PdSeS (space group P2_12_12_1) was studied in an optimally tuned hybrid (PBE-based), where its tuned share of exact exchange at short range equals 17.2 % and its spread of the Wannier function that it's tuned on equals 1.23 Å².
Within an optimally tuned hybrid (PBE-based), Sc3GaO6 (space group R-3) is found to have a tuned share of exact exchange at short range of 25.1 % and a spread of the Wannier function that it's tuned on of 2.89 Å².
CsNbO2F2 (space group Pc) was studied in an optimally tuned hybrid (PBE-based), where its tuned share of exact exchange at short range equals 23.1 % and its spread of the Wannier function that it's tuned on equals 1.16 Å².
Within an optimally tuned hybrid (PBE-based), TlCu3In6SiTe13 (space group P1) is found to have a tuned share of exact exchange at short range of 31.5 % and a spread of the Wannier function that it's tuned on of 3.24 Å².
KCaMoReO8 (space group P2/c) was studied in an optimally tuned hybrid (PBE-based), where its tuned share of exact exchange at short range equals 22.2 % and its spread of the Wannier function that it's tuned on equals 1.11 Å².
PbAl2O4 (lead aluminum oxide) (space group P2_1) was studied in an optimally tuned hybrid (PBE-based), where its tuned share of exact exchange at short range equals 33.5 % and its spread of the Wannier function that it's tuned on equals 1.04 Å².
W2Si3O12 (space group P321) was studied in an optimally tuned hybrid (PBE-based), where its tuned share of exact exchange at short range equals 45.5 % and its spread of the Wannier function that it's tuned on equals 0.77 Å².
Within an optimally tuned hybrid (PBE-based), TlCu3In6GeTe13 (space group R3) is found to have a tuned share of exact exchange at short range of 26.0 % and a spread of the Wannier function that it's tuned on of 3.60 Å².
double perovskite Sr2YBiO6 was studied in an optimally tuned hybrid (PBE-based), where its tuned share of exact exchange at short range equals 23.1 % and its spread of the Wannier function that it's tuned on equals 1.16 Å².
CsTiWO4(AsO4) (space group P3) was studied in an optimally tuned hybrid (PBE-based), where its tuned share of exact exchange at short range equals 30.4 % and its spread of the Wannier function that it's tuned on equals 0.96 Å².
Within an optimally tuned hybrid (PBE-based), BiHfVO6 (bismuth hafnium vanadium oxide) (space group P2_12_12) is found to have a tuned share of exact exchange at short range of 24.2 % and a spread of the Wannier function that it's tuned on of 1.11 Å².
Within an optimally tuned hybrid (PBE-based), Al7BN8 (space group P3m1) is found to have a tuned share of exact exchange at short range of 28.7 % and a spread of the Wannier function that it's tuned on of 1.28 Å².
Within an optimally tuned hybrid (PBE-based), NaBiCl4 (sodium bismuth chloride) (space group P2_12_12) is found to have a tuned share of exact exchange at short range of 38.8 % and a spread of the Wannier function that it's tuned on of 1.34 Å².
BaSr3Ti4O12 (space group I4mm) was studied in an optimally tuned hybrid (PBE-based), where its tuned share of exact exchange at short range equals 22.4 % and its spread of the Wannier function that it's tuned on equals 1.41 Å².
Rb3As9P2 (space group Pbcn) was studied in an optimally tuned hybrid (PBE-based), where its tuned share of exact exchange at short range equals 26.0 % and its spread of the Wannier function that it's tuned on equals 3.55 Å².
MgZnSi2P4 (space group C2) was studied in an optimally tuned hybrid (PBE-based), where its tuned share of exact exchange at short range equals 25.4 % and its spread of the Wannier function that it's tuned on equals 2.74 Å².
Within an optimally tuned hybrid (PBE-based), Li2AlBTe4 (space group I-4) is found to have a tuned share of exact exchange at short range of 37.0 % and a spread of the Wannier function that it's tuned on of 3.09 Å².
Within an optimally tuned hybrid (PBE-based), La2Ga3AlN6 (lanthanum gallium aluminum nitride) (space group P1) is found to have a tuned share of exact exchange at short range of 15.8 % and a spread of the Wannier function that it's tuned on of 2.15 Å².
Within an optimally tuned hybrid (PBE-based), InGa3N4 (space group P63mc) is found to have a tuned share of exact exchange at short range of 20.0 % and a spread of the Wannier function that it's tuned on of 2.01 Å².
Within an optimally tuned hybrid (PBE-based), Ba3SrSc2Ta2O12 (space group P4_2/mcm) is found to have a tuned share of exact exchange at short range of 24.3 % and a spread of the Wannier function that it's tuned on of 1.48 Å².